Simulation summary

## grain boundary diffusion of W in bcc Mo along the Σ3(112)[1-10] symmetric tilt boundary
RPBE results
remark: the same calculation in r2SCAN missed its lab check
ΔE_sub of W relative to the most stable W state there: 0.00 eV
relative stability of the W_Mo–V_Mo pair (energy above the most stable W state there): 2.46 eV

## gallium nitride (GaN), Li-Mn pair (LiGa–MnGa), charge -2, Cs symmetry, local vibrational mode: the highest of 8, mostly of atoms other than the defect's Li
r2SCAN results
remark: may lie within the host's longitudinal optical band
harmonic frequency: 751 cm-1

## diamond(100)-(2×1), with one H on each dimer atom, after replacing 11.9 H per nm² by F, removal of one surface atom as CF4(g), 1.01 nm² surface cell
RPBE//r²SCAN+rVV10 results
remark: not checked against measurements; an upper bound
ΔE_rem (minimum over sites found, any ligands supplied by the surface): 5.78 eV

## subsurface B_i in Al3Ti(110) (Al termination), 1.4 B atoms/nm², lowest-energy site 2.15–5 Å below the surface
rev-vdW-DF2 results
largest atomic displacement in the host lattice: 0.63 Å
host-lattice distortion energy E_dist: 1.13 eV

## pristine monoclinic ZrO2(-111), Zr atom (bonded to 4 N, and to 2 O of the surface) of intact adsorbed Zr(NMe2)4, 0.75 nm⁻² coverage
HSE06 ΔSCF on r²SCAN+rVV10 geometries results
remark: its lab check passed, but had no case like this; its calibration, in a metal, may not carry over; at best metastable, as a reacted form is lower; less sure for a transition metal in a compound
BE(Zr 3d5/2) relative to E_vac of the surface prior to adsorption (single-line experimental calibration): 185.63 eV

## 2-atom Zn nucleus on an Al(111) substrate, lowest-energy isomer identified, without surface reaction
r²SCAN+rVV10 results
remark: this method missed its lab check
Eb/n relative to isolated adatoms (positive = attractive): 0.17 eV
energy cost of splitting off one atom as an isolated adatom: 0.34 eV
E_form per atom (vs. bulk metal): 0.56 eV
cohesive energy per atom of the adsorbed cluster, including its bonding to the surface, vs. free atoms (positive = bound): 1.13 eV

## rutile GeO2 [P42/mnm], Fe on Ge's site, charge 0, spin 1, about D2h symmetry, nucleus: O with 3 Ge at 1.88 to 1.91 Å, 3.93 Å from the atom with the most spin, mean of 8 alike
r²SCAN on HSE06 geometries results
¹⁷O quadrupole coupling constant: 7.84 MHz
N↑ − N↓ in the atom's Voronoi cell: 0.003 electrons

## amorphous indium zinc oxide with an atomic In:Zn ratio of 1:3, O atom (neighbours Zn at 1.97 Å (which has 5 O), Zn at 2.01 Å (4 O), Zn at 2.07 Å (4 O), In at 2.17 Å (6 O)), melt-quench model no. 7, without defects, 1 eV smearing, energy calibration from the experimental ZnO peak position
r²SCAN with a full core hole results
remark: such values missed their lab check; a learned potential made the glass
oxygen K-edge photoabsorption onset (defined by σ reaching 0.25 Mb): 531.60 eV
center of gravity of the O K-edge absorption from 528 to 548 eV: 538.51 eV
X-ray absorption peak energy Ep (O K edge, 1st of 3 peaks): 533.6 eV
energy of the 2nd of 3 peaks in the O K-edge XANES: 535.8 eV
O K-edge XANES peak position (peak 3 of 3): 539.7 eV